First-principles data

| Compound | Symmetry | Case | measured | Functional | Calculated widest gap near the Fermi level [eV] | Calculated gap between filled and empty levels [eV] |
|---|---|---|---|---|---|---|
| cubic yttrium sesquioxide | Ia-3 | Lu_Y center (site 2 of 2), substitution level 1/16 | undoped Y2O3 (Ia-3): band gap = 5.6 eV (approximate value) | HSEsol | 5.616 | 5.616 |